## Ba2Au2SnAs (P-6m2)
DFT (PBEsol) results
remark: without LO-TO splitting
highest Γ-point phonon frequency: 170 cm⁻¹

## CuAlSTe (I2₁2₁2₁)
PET-OMAD-S (machine-learned potential) results
remark: without LO-TO splitting
highest Γ-point phonon frequency: 381 cm⁻¹

## Cd₂Zn₄Se₄STe (P1), in the unit cell of Mg₂Zn₄Se₄STe
DFT (PBEsol) results
remark: without LO-TO splitting
highest Γ-point phonon frequency: 317 cm⁻¹

## ZnTl2SnP4 (I-42m)
DFT (PBEsol) results
remark: without LO-TO splitting
highest Γ-point phonon frequency: 327 cm⁻¹

## Hg₄SSe₂Te (R3m)
PET-OMat-S (machine-learned potential) results
remark: without LO-TO splitting
highest Γ-point phonon frequency: 224 cm⁻¹

## Sr₆SeTe₃S₂ (C2)
PET-MAD-S 1.6 (machine-learned potential) results
remark: without LO-TO splitting
highest Γ-point phonon frequency: 206 cm⁻¹

## V₃NbC₂N₂ (Pmm2)
DFT (PBEsol) results
remark: without LO-TO splitting
highest Γ-point phonon frequency: 627 cm⁻¹

## Na₂TlInBr₄ (P2/m)
r2SCAN meta-GGA results
remark: without LO-TO splitting
highest Γ-point phonon frequency: 152 cm⁻¹